DFT results

r2SCAN+rVV10 run on wurtzite ZnO containing 4.17 at.% strontium relative to total cations, zero pressure, single Zn46Sr2O48 SQS realization, uniform (no nucleation or domain walls) switching through the layered hexagonal structure finished: mean anion shift relative to the cation sublattice = 1.245 angstrom, effective anion charge averaged over the switching path = -2.00 e
LC-ωPBE-D3(BJ)/SMD//B3LYP-D4 run on the aqueous cleavage of the Si-H bond of Si(GeH3)(SiH3)2-H (a cluster model of SiGe) by HF, 3 further explicit waters, etchant at 1 mol/L, associative path (remark: this method missed its lab check; in ωB97M-V/SMD it lies below a neighboring minimum, so is no barrier from that side) finished: first transition-state Gibbs energy referenced to infinitely separated reactants (silicon–fluorine bond formation and 2 hydrogen transfers, 25 °C) = 82.9 kJ/mol
r2SCAN with HSE06 band edges run on wurtzite AlN in No. 186, O in an interstitial position (remark: a lower state may be missing) finished: most positive thermodynamically stable charge state = 1 e, lowest stable charge state = -2 e
RPBE//rev-vdW-DF2 run on reaction Al(CH3)2ClF* + TiF3* → Ti(CH3)F3* + Al(CH3)ClF* on the Al-terminated Al3Ti(110) surface (remark: this method puts whole depositions too far uphill) finished: energy change of the surface reaction, each species adsorbed on its own = -0.38 eV
r2SCAN-D4//rev-vdW-DF2 run on crystalline BiI3, layered R-3 phase, primitive cell with Z = 2 (remark: the same calculation in rev-vdW-DF2 missed its lab check on differences between like compounds; melting and decomposition are ignored) finished: log10(p_vap/Pa) at 25 °C = -8.1, log10(p_vap/Pa) at 300 °C = 2.8, log10(p_vap/Pa) at 350 °C = 3.7, log10(p_vap/Pa) at 400 °C = 4.5, sublimation temperature at 1 Torr vapor pressure = 542 K
ωB97M-V/SMD//B3LYP-D4 run on Si–O bond cleavage in Si(OSiH3)(OH)2-OSiH3 (SiO2 cluster model) by HF with H3PO4 in aqueous solution, 1 M pre-complexed etchant, +3 explicit H2O, associative route (remark: this method missed its lab check) finished: ΔE_elec of the product complex vs. separated reactants = -47.9 kJ/mol
transition-state theory on ωB97M-V//r2SCAN+rVV10 run on a-HfO2 (6.7 OH/nm²), H2O adsorbed on a full inhibitor layer of butylamine (bound by BuNH2 + OH* → C4H10N* + H2O; 4.2 per nm²), supercell area 1.19 nm², p_gas = 10 Pa (remark: r2SCAN+rVV10 missed its lab check on layers' densities and losses; one patch of a glass that a learned potential made) finished: lg θ_eq for molecular adsorption at 250 °C, with no reactions considered = -5.6
HSE06 ΔSCF on r2SCAN geometries run on diamond-cubic Ge in Fd-3m, P on Ge's site next to a vacancy of Ge, at the measured lattice, charge -3, atom: P with 3 Ge at 2.38 to 2.39 Å, part of the defect (remark: such values missed their lab check, which had only other elements; one k-point can split like atoms by about 0.3 eV) finished: ΔE_B(P 2p) relative to P_Ge (q = +1) = -1.59 eV
HISS + transition-state theory with r2SCAN prefactors run on interstitial H in amorphous In2O3, mean over sites (remark: a learned potential made the glass; not checked against measurements; in r2SCAN it would probably ionise first at most sites; a larger cell would probably lower r2SCAN's barrier at some sites) finished: common logarithm of the jump frequency in s⁻¹ for the lowest-barrier H migration step among metal cations, charge state -1, at 100 °C = 1.7, common logarithm of the jump frequency in s⁻¹ for the lowest-barrier H migration step among metal cations, charge state -1, at 250 °C = 5.0, common logarithm of the jump frequency in s⁻¹ for the lowest-barrier H migration step among metal cations, charge state -1, at 400 °C = 6.8
PBE0-D3(BJ)/SMD//B3LYP-D4 run on aqueous cleavage of the Si-O bond of SiH-O at a corner of the cage Si4O6, whose other corners bear H (a cluster model of hydrogen silsesquioxane) by OH⁻, plus 3 explicit H2O, etchant conc. 1 M, proceeding associatively (remark: this method missed its lab check; the change with temperature is unreliable; rough, as its top isn't a saddle) finished: log10 of the per-bond transition state theory rate in s⁻¹ at 80 °C in 1 M etchant = 4.6
DFT-HSE06 run on La_Ti substitutional defect in the Ti3AlC(001)/m-HfO2(001)/Ti3AlC(001) heterostructure, 7.5×10¹³ cm⁻² in the electrode's outermost atomic plane at interface 1, on a site with bonds to 4 Al, 1 C and 1 O (remark: one site in one model; run without spin; only its sign was checked against measurements) finished: electron Schottky barrier shift (positive if the effective work function rises) = 0.13 eV
r2SCAN-D4//ωB97X-D3(BJ) run on gas-phase dissociation BCl2(OtBu) → BCl2 + OtBu (remark: not checked against measurements) finished: bond dissociation energy (BDE) at 0 K = 5.46 eV